TiBeGe (P63/mmc) | DFT (r2SCAN) | formation energy: -0.5 eV/atom
Mn2Co8Ir10B (P-6m2) | DFT (r2SCAN) | formation energy: 0.0 eV/atom
hexagonal Mg1 Na1 P1 S1 Sn1 (P63mc) | r²SCAN+rVV10 | formation energy: -0.9 eV/atom
Sc2TiO5 (Cmcm) | DFT (r2SCAN) | formation energy: -3.7 eV/atom
Cu2MgSiSe4 (I-42m) | DFT (PBEsol) | formation energy: -0.5 eV/atom
orthorhombic O17 Ti9 (Cmcm) | DFT (r2SCAN) | formation energy: -3.3 eV/atom
tetragonal Cs1 Pt4 Sn4 (P4/mmm), ISPIN = 1 | DFT (r2SCAN) | formation energy: -0.3 eV/atom
rutile CoF2 | r²SCAN+U | formation energy: -2.4 eV/atom; vs lab value: formation enthalpy = -2.391 eV/atom (single crystal, 298 K)
trigonal In3 Nb2 O4 (P-3m1) | r²SCAN+rVV10 | formation energy: -1.8 eV/atom
trigonal La1 O3 Tl1 (P3m1) | DFT (r2SCAN) | formation energy: -2.1 eV/atom
orthorhombic Ir2 O12 W3 (Cmm2) | DFT (r2SCAN) | formation energy: -1.7 eV/atom
triclinic Hf5 O13 Sc2 (P1) | hybrid DFT (HSE06) | formation energy: -3.6 eV/atom
trigonal Se2 Sr3 Te1 (P-3m1) | r²SCAN+rVV10 | formation energy: -2.3 eV/atom
tetragonal Li6 N4 W1 (P42/nmc) | DFT (r2SCAN) | formation energy: -0.9 eV/atom
monoclinic Bi4 O12 Ti3 (Cc) | DFT (r2SCAN) | formation energy: -2.3 eV/atom
orthorhombic Mo2 Te6 W1 (Cmcm) | optB86b-vdW | formation energy: -0.2 eV/atom
monoclinic Mn23 O50 V2 (C2/m) | r²SCAN+U+rVV10 | formation energy: -1.8 eV/atom
Ba2TiPoO6 (Fm-3m) | DFT (r2SCAN) | formation energy: -2.7 eV/atom
monoclinic In2 O4 W1 (C2) | r²SCAN+rVV10 | formation energy: -1.7 eV/atom
cubic Ho1 Ni6 Pb1 Pt24 (Pm-3m) | DFT (r2SCAN) | formation energy: -0.2 eV/atom
hexagonal As3 Sr3 Yb2 (P63/mcm) | r²SCAN+rVV10 | formation energy: -1.3 eV/atom
orthorhombic Sn4 Y5 (Pnma) | DFT (r2SCAN) | formation energy: -0.9 eV/atom
BaSc15S16 (R-3m), no spin | DFT (r2SCAN) | formation energy: -2.1 eV/atom
2H-WTe2 | DFT (r2SCAN) | formation energy: -0.1 eV/atom; vs lab value: WTe2 (Pmn21): formation enthalpy = -38 kJ/mol (single crystal, 298.15 K, fluorine combustion calorimetry)
triclinic Ge19 Si4 Sn3 (P1) | r²SCAN+rVV10 | formation energy: 0.0 eV/atom
In2Ti5O12 (C2/m) | DFT (r2SCAN) | formation energy: -2.9 eV/atom
Mo2Zn (P21/m) | DFT (r2SCAN) | formation energy: 0.1 eV/atom
cubic Au3 Nd3 Sb4 (I-43d) | DFT (r2SCAN) | formation energy: -1.0 eV/atom
Gd2Si2O7 (P-1) | DFT (r2SCAN) | formation energy: -3.4 eV/atom
GdAg24AlRh6F48 (P1) | DFT (r2SCAN) | formation energy: -1.7 eV/atom
tetragonal Ga3 Mo2 (P4/m) | DFT (r2SCAN) | formation energy: 0.0 eV/atom
hexagonal Ga1 Te3 Y4 (P63/mmc) | DFT (r2SCAN) | formation energy: -1.3 eV/atom